DFT results

Crystal & Space group & System & Theory & Remark & Result \\
\hline
amorphous In-Ga oxide (In:Ga = 3:1) & - & O atom (bonded to 2 In and 2 Ga; 3.31 Å from the defect) at an O vacancy (charge 0; the missing O was bonded to 2 In and 1 Ga; nearest metals In at 1.9 Å, In at 2.1 Å, Ga at 2.1 Å, In at 3.4 Å and In at 3.5 Å) & r²SCAN & such values missed their lab check; a learned potential made the glass; it may ionize in a larger cell & ¹⁷O C_Q 3.09 MHz; EFG asymmetry parameter η 0.65 \\
[Bi(SO$_{4}$)(OH)(H$_{2}$O)$_{5}$] (solvent: water) & - & distorted pentagonal bipyramidal, singlet, ligand bound by 1 sulfuryl O; ligand, in any protonation state: sulfate & B3LYP-D4/C-PCM with no outer waters & - & O–H bond length of the H with the most positive partial charge 0.972 Å; vibrational ZPE 392.9 kJ/mol; number of atoms coordinated to Bi 7 \\
interstitial H near the interface of amorphous La2O3 on amorphous SiO2 & - & 1.6 Å into the amorphous La2O3 from interface 2, bonded to 1 La + 1 O at charge +1, bonded to 4 La at charge -1, Fermi level at the VBM of amorphous La2O3, against H2 molecules & HISS & one site in one model; the H stays a proton, with its electrons on the stack's own atoms; not checked against measurements & E^f (q = 0) 0.75 eV \\
cubic hafnium carbide & Fm$\bar{3}$m & F trapped at a vacancy of C, F next to 6 Hf & RPBE on rescaled r2SCAN geometries & not checked against measurements & interstitial F–vacancy binding energy without zero-point correction (positive = attractive) 4.46 eV; E$_{b}$(F–vacancy) for interstitial F (positive = bound, incl. r²SCAN ZPE) 4.46 eV \\
Sn on Si's site near the interface of SiO2 on Si0.75Ge0.25(001) strained to Si & - & 1.1 Å into the amorphous SiO2 from interface 1, at a site bonded to 4 O & HSE06 & one site in one model; a metastable level; this method missed its lab check & trap energy E$_{T}$ − E$_{V}$ for the -1/-2 transition, with respect to the Si$_{0.75}$Ge$_{0.25}$ valence band 0.62 eV; E$_{CBM}$(Si$_{0.75}$Ge$_{0.25}$) − ε(-1/-2) 0.29 eV; defect level (-1/-2) above E$_{V}$ of a-SiO$_{2}$ 4.44 eV; energy from the -1/-2 transition level up to the amorphous SiO$_{2}$ CBM 3.04 eV \\
the reaction HCOOH* → HCO* + OH* on Ir(111) precovered with 1.9 hfac per nm² & - & 1.61 nm² cell, hfac: hexafluoroacetylacetonate & rev-vdW-DF2 & not checked against measurements; the layer rearranges into a higher form than its reference, and a lower one may exist & reaction energy for separately adsorbed reactants and products 0.11 eV \\
gas-phase dissociative ionization e⁻ + BMe2(acac) → BMe2 + acac⁺ (rearranged) + 2 e⁻ & - & acac: acetylacetonato & ωB97M-V//ωB97X-D3(BJ) & not checked against measurements & thermochemical threshold at 0 K 13.95 eV \\
bare ZrN(100) & - & ordered monolayer of the phosphonic acid C8H19O3P (R-PO(OH)2 → RPO3H* + ½ H2, R = octyl), 3.18 molecules per nm², 1 per cell & rev-vdW-DF2 & not checked against measurements & monolayer formation energy per molecule from the uncoated substrate and the vapor (negative values favorable) -4.45 eV; reaction energy per unit area relative to the uncoated surface and gas-phase molecules (negative = favorable) -14.2 eV/nm²; work function Φ of the uncoated substrate 2.73 eV \\